TiNb$_{3}$S$_{6}$ (P6$_{3}$22, #182), (0001)-oriented surface by r2SCAN => surface energy 1.0 J/m2
HfTa$_{4}$B$_{6}$ (Cmmm, #65) by r2SCAN => mean ε2 of the transitions between bands from 800 to 2500 nm 39.7, mean absorption of a small sphere in water from 700 to 1350 nm 4.8 μm² per μm³, mean absorption of a small sphere in water from 400 to 700 nm 14.4 μm² per μm³
TiCrAs2 (Pmma), (211) surface by r2SCAN => surface energy 1.2 J/m2
PdAg$_{2}$ (P4/mmm, #123) by r2SCAN+rVV10 => volume 16 Å³/atom
ScPt$_{2}$Si (Cmcm, #63), (131)-oriented surface by r2SCAN+rVV10 => surface energy 2.0 J/m2
germanium disulphide (Fd$\bar{3}$m, #227) by HSE06 => calculated least direct gap 1.41 eV
CdBeSe$_{2}$ (I$\bar{4}$2d, #122), temperature: 300 by r2SCAN => lattice thermal conductivity along c at 300 K by the Boltzmann equation in r2SCAN 6.27 W/(m K)
Y$_{2}$BeO$_{4}$ (Pnma, #62) by r2SCAN => bulk modulus 118 GPa
Al$_{4}$C$_{2}$SeS (P3m1, #156) by r2SCAN with independent particles and HSE06's gap, at 589 nm => birefringence at 589 nm, if that lies below the direct gap 0.096, refractive index at 589 nm, if that lies below the direct gap 2.52
K2HfTe3 (C2/m) by HSE06 => calculated least direct gap 2.11 eV
Pd$_{2}$Al (Pnma, #62) by r2SCAN => phonon-limited resistivity at 300 K along the best direction in r2SCAN, with any correction for spin-orbit coupling 10.13 μΩ cm
9R-barium ruthenium trioxide (R$\bar{3}$m, #166), (10$\bar{1}$1)-oriented surface by r2SCAN => surface energy 0.8 J/m2
Ti4TaC4 (I4/m) by r2SCAN => ratio of the second-greatest to the greatest of the three principal plasma energies 1, share of sunlight that a flat surface absorbs 48 %, transmittance of daylight through a film 10 nm thick 26 %, plasmonic quality −ε1/ε2 at 633 nm 0.00, reflectance at 633 nm 54 %, contrast of the reflectance between polarisations at 633 nm 7 points
La$_{2}$TiO$_{5}$ (Cmcm, #63) by r2SCAN => lattice thermal conductivity in its best direction at 300 K by the Boltzmann equation in r2SCAN 4.68 W/(m K)
Cs$_{2}$KMoF$_{6}$ (Fm$\bar{3}$m, #225), wavelength: 165 by HSE06 => refractive index at 165 nm on HSE06's bands 1.71, birefringence at 165 nm on HSE06's bands 0.000
Mg5TeSe4 (I-4m2) by r2SCAN+rVV10 => volume 27 Å³/atom
Er$_{4}$CdS$_{7}$ (Cm, #8) by r2SCAN+rVV10 => density 6.42 g/cm³, energy above competing phases 29 meV/atom; vs experimental value: Er4CdS7 (monoclinic, C2/m): density 6.45 g/cm³ (pycnometric)
Y$_{2}$In (P6$_{3}$/mmc, #194) by r2SCAN => calculated band gap 0.0 eV
barium nickel tetrafluoride (Cmc2$_{1}$, #36) by r2SCAN+U => calculated least direct gap 5.00 eV, calculated band gap with spin-orbit coupling 4.95 eV
Sc2TaB6 (P6/mmm) by the bands' velocities (r2SCAN, with PBEsol's spin-orbit correction) => plasma energy in r2SCAN, with any correction for spin-orbit coupling 5.04 eV
trinickel bis(arsenate) (Cmce, #64) by r2SCAN+U => density 5.52 g/cm³, energy above competing phases -25 meV/atom; vs experimental value: Ni3(AsO4)2 (xanthiosite, P21/c): density 5.37 g/cm³ (measured specific gravity)
ABW-type CsAlSiO$_{4}$ by Boltzmann equation in r2SCAN => share of the lattice thermal conductivity that is tunnelling between modes at 300 K by the Boltzmann equation in r2SCAN 28.88 %, ratio of the best direction's lattice thermal conductivity to the worst's at 300 K by the Boltzmann equation in r2SCAN 2.52, lattice thermal conductivity in its worst direction at 300 K by the Boltzmann equation in r2SCAN 0.98 W/(m K), mean width of the phonons, as a share of their frequency, at 300 K by the Boltzmann equation in r2SCAN 4.83 %, mean lattice thermal conductivity in r2SCAN at 300 K 1.93 W/(m K)
TaNbO4 (I41) by the RPA on the rivals' mixture (on r2SCAN's orbitals) => energy above the rivals' mixture by the RPA 43 meV per atom
MgHfN$_{2}$ (I4$_{1}$/amd, #141) by r2SCAN => shear modulus 158 GPa, Young's modulus 377 GPa